Computed values

* beta-NaFeO2-type zinc germanium nitride, Zn vacancy hopping, ion charge: 2, path: the easiest that leads in all three directions: r2SCAN on a learned potential's paths migration barrier in all three directions 1.35 eV
* Al2SbAs (space group P-4m2), Al vacancy hopping, ion charge: 3, path: the easiest that leads in all three directions: r2SCAN+rVV10 on a learned potential's paths migration barrier in all three directions 1.84 eV
* weberite-type La3TaO7 (space group Cmcm), La migration by the vacancy mechanism, charge: 3, path: the easiest that leads in all three directions: r2SCAN on a learned potential's paths migration barrier in all three directions 2.40 eV
* barium zincate (space group P3121), Zn vacancy hopping, ion charge: 2, path: the easiest that leads in all three directions: r2SCAN on a learned potential's paths migration barrier in all three directions 2.86 eV
* MgB4 (space group Pnma), Mg migration by the vacancy mechanism, path: the easiest that leads in all three directions: r2SCAN on a learned potential's paths migration barrier in all three directions 0.78 eV
* TiAl2 (space group I41/amd), Al vacancy hopping, path: the easiest that leads in all three directions: r2SCAN on a learned potential's paths migration barrier in all three directions 1.65 eV
* triclinic copper(II) tungstate, Cu vacancy hopping, ion charge: 2, path: the easiest that leads in all three directions: r2SCAN on a learned potential's paths migration barrier in all three directions 1.77 eV
* Zr3O (space group R-3c), interstitial O (O_{i}) diffusion, path: the easiest that leads in all three directions: r2SCAN on a learned potential's paths migration barrier in all three directions 2.13 eV
* calcium metavanadate (space group C2/m), interstitial Ca (Ca_{i}) diffusion, ion charge: 2, path: the easiest that leads in all three directions: r2SCAN on a learned potential's paths migration barrier in all three directions 0.97 eV
* AgMg2AlSe4 (space group I-42m), Ag vacancy hopping, ion charge: 1, path: the easiest that leads in all three directions: r2SCAN+rVV10 on a learned potential's paths migration barrier in all three directions 1.71 eV
* MgGa2SnN4 (space group I-42m), N migration by the vacancy mechanism, charge: -3, path: the easiest that leads in all three directions: r2SCAN on a learned potential's paths migration barrier in all three directions 2.57 eV
* SnTa3S6 (space group P63/mcm), S vacancy hopping, path: the easiest that leads in all three directions: r2SCAN on a learned potential's paths migration barrier in all three directions 4.03 eV